Crystal  Space group  Case  Theory  Remark  Result
(11-20) Zr$_{4}$C$_{3}$P surface  R-3m, rhombohedral  thickness t = 6.7 Å  DFT (PBEsol)  -  density of states within about 0.2 eV of the Fermi energy 0.386 states/eV per atom
Ga$_{3}$In$_{3}$PSb$_{5}$  Cm, monoclinic  -  DFT (PBEsol)  -  bulk modulus 50 GPa
Zn$_{2}$MgSrF$_{8}$  Cmmm, orthorhombic  Ga-on-Zn substitution, 1 of 8 replaced  DFT-LDA  doubtful: it includes the strain energy of another functional's geometry  substitution energy 1.70 eV
(110) B2 USb surface  -  thickness t = 7.8 Å  PBEsol+SOC  -  vacuum work function 3.79 eV
(010) AlCuSTe surface  Cc, monoclinic  thickness t = 11.9 Å  DFT (r2SCAN)  -  EA 4.16 eV
GaIn$_{4}$P$_{3}$Sb$_{2}$  F222, orthorhombic  Sn-on-Sb substitution, 1 of 6 replaced  mBEEF  doubtful: it includes the strain energy of another functional's geometry  substitution energy 0.82 eV
(001) Ni$_{3}$Pt$_{4}$Ta$_{2}$ surface  C2/m, monoclinic  thickness t = 15.1 Å  hybrid DFT (HSE06)  -  calculated band gap E$_{g}$ 0.00 eV
MgHg4SeTe4  Imm2  -  PET-MAD-S 1.6 (machine-learned potential)  -  mean atomic volume 33.8 Å3/atom
SnVS$_{2}$Se$_{2}$  Pm, monoclinic  freestanding sheet, 1-layer  r2SCAN+D3(BJ)  -  heat of formation -0.57 eV/atom
Hg$_{7}$CdTe$_{8}$  Cm, monoclinic  Sb-on-Te substitution (site 3 of 8), 1 of 24 replaced  DFT (r2SCAN)  -  substitution energy 0.94 eV
LuY$_{2}$La$_{3}$O$_{9}$  P3m1, trigonal  neutral Y vacancy (site 1 of 2), 30-atom supercell  r2SCAN+D3(BJ)  -  total spin moment per cell 2.994 Bohr magnetons; maximum local spin moment 0.494 Bohr magnetons
Ni$_{6}$Rh$_{3}$Co$_{3}$Zr$_{4}$  Fmmm, orthorhombic  -  DFT (r2SCAN)  -  calculated band gap E$_{g}$ 0.00 eV
Al$_{3}$NP$_{2}$  P3m1, trigonal  -  hybrid DFT (HSE06)  -  calculated widest gap in the density of states around E$_{F}$ 0.961 eV; calculated HOMO-LUMO gap 0.961 eV
Heusler AlCo$_{2}$Ta  -  Y-on-Ta substitution, 1 of 8 replaced  SOGGA11  -  density of states within about 0.4 eV of the Fermi energy 0.680 states/eV per atom; near-E$_{F}$ spin polarization 3.26 %; total spin moment per cell 11.78 Bohr magnetons; maximum local spin moment 0.813 Bohr magnetons
Cd$_{4}$SSe$_{2}$Te  Pma2, orthorhombic  Al-on-Cd substitution (next to 1 S, 1 Se and 2 Te), 1 of 16 replaced  PET-OMAD-S (machine-learned potential)  -  substitution energy -0.27 eV
MgCN$_{2}$  R-3m, rhombohedral  As-on-N substitution, 1 of 32 replaced  DFT (r2SCAN)  -  lattice parameter a 3.309 Å; unit-cell edge length c 14.23 Å; average distance from the dopant atom to the nearest neighboring atom 1.710 Å; ΔV/V (per-atom volumes) 3.550 %
(110) Ge$_{2}$SbTe$_{4}$ surface  C2/m, monoclinic  thickness t = 3.9 Å  HSEsol  -  calculated band gap E$_{g}$ 0.00 eV
Pd3Pt3Ge8  P2/m  -  DFT (r2SCAN)  -  density of states within about 0.4 eV of the Fermi energy 0.323 states/eV per atom
(10-10) TaBaSe$_{3}$ surface  P6$_{3}$/mmc, hexagonal  thickness t = 6.1 Å  DFT (r2SCAN)  -  surface energy 0.25 J/m²
GaCoFeRu  F-43m, cubic  -  PBEsol+DMFT  -  maximum long-time d-shell magnetic moment in the paramagnetic phase 2.619 Bohr magnetons; maximum short-time (τ = 0) d-shell moment 2.830 Bohr magnetons
K$_{2}$SbBr$_{5}$  C2, monoclinic  -  hybrid DFT (HSE06)  doubtful: it includes the strain energy of another functional's geometry  heat of formation -1.31 eV/atom
AuPt$_{9}$Nb$_{2}$  P4/mmm, tetragonal  neutral Pt vacancy (site 4 of 4), vs. pure elements, 24 atoms/cell  DFT (PBEsol)  -  E$_{f}$ 1.66 eV
NaZnSeH  R-3m  Cu substituting for Zn, 1 in 8  MS1  -  total spin moment per cell 0.999 Bohr magnetons; maximum local spin moment 0.426 Bohr magnetons
(100) Cu$_{5}$Co$_{2}$ surface  C2/m, monoclinic  thickness t = 12.3 Å  hybrid DFT (HSE06)  -  calculated band gap E$_{g}$ 0.00 eV
(11-20) BiIn$_{3}$Au$_{3}$Sb$_{2}$ surface  P3m1, trigonal  thickness t = 6.9 Å  hybrid DFT (HSE06)  doubtful  density of states within about 0.2 eV of the Fermi energy 0.180 states/eV per atom
BeAs$_{2}$  C2/c, monoclinic  Sb-on-As substitution (site 2 of 5), 1 of 16 replaced  evGW0@r2SCAN  -  calculated widest gap in the density of states around E$_{F}$ 0.999 eV; calculated HOMO-LUMO gap 0.999 eV
(100) TlK$_{2}$PO$_{4}$ surface  Imm2, orthorhombic  thickness t = 14.2 Å  DFT-LDA  -  calculated E$_{g}$^dir 2.171 eV
Sn$_{5}$Cu$_{6}$Au  P-6m2, hexagonal  Pd-on-Cu substitution (site 1 of 3), 1 of 18 replaced  DFT (r2SCAN)  -  density of states within about 0.4 eV of the Fermi energy 0.339 states/eV per atom
alpha-AlTi$_{3}$C$_{2}$  -  Cl-on-C substitution, 1 of 16 replaced  DFT (r2SCAN)  -  density of states within about 0.4 eV of the Fermi energy 0.350 states/eV per atom
(110) InRh$_{2}$Nb$_{2}$Sb surface  I-42d, tetragonal  thickness t = 4.3 Å  MGGAC  -  calculated band gap E$_{g}$ 0.00 eV
(001) TaHfSi surface  I4/mmm, tetragonal  thickness t = 21.7 Å  DFT (PBEsol)  -  surface energy 2.17 J/m²
Al$_{3}$Ga$_{2}$InScN$_{7}$  Cm, monoclinic  -  DFT (r2SCAN)  -  heat of formation -1.14 eV/atom